Simulation summary

Crystal & Space group & Case & Method & Remark & Result \\
\hline
TiTaAl6 & Cmmm & - & PET-OMAD-S (machine-learned potential) & without LO-TO splitting & highest-frequency Γ mode without LO–TO splitting 369 cm^-1 \\
tetragonal ordered CdS0.5Se0.5 & P-4m2 & +1.5% biaxial strain in the (001) plane & GGA-PBEsol & - & energy difference ΔE with respect to the unstrained lattice 1.455 meV per atom; half-trace of the in-plane stress tensor (compression negative) 0.662 GPa \\
hexagonal Ga1 Sb1 Ti6 & P-6m2 & at 2.5 GPa & r2SCAN+rVV10 & - & density of states within about 0.2 eV of the Fermi energy 0.921 states/eV per atom \\
monoclinic Ag2 Hf1 O6 W1 & C2 & - & PET-OMat-S (machine-learned potential) & without LO-TO splitting & highest-frequency Γ mode without LO–TO splitting 758 cm^-1 \\
hexagonal Bi1 Mn6 Sn1 & P-6m2 & -2% biaxial strain in the (11-20) plane & GGA-PBE & - & cell volume per atom 14.1 Å^3/atom \\
HfZr & P-6m2 & at 1.5 GPa & DFT-LDA & - & computed bandgap energy 0.00 eV \\
orthorhombic Ag1 Bi1 Mn2 O6 & Cmmm & - & PBE+U & - & heat of formation -1.44 eV per atom \\
hexagonal ordered Cd0.5Zn0.5Se & P63mc & -3% biaxial strain in the (0001) plane & GGA-PBEsol & - & mh* (harmonic average over directions) 0.181 mₑ; energy difference ΔE with respect to the unstrained lattice 15.09 meV per atom; half-trace of the in-plane stress tensor (compression negative) -3.142 GPa \\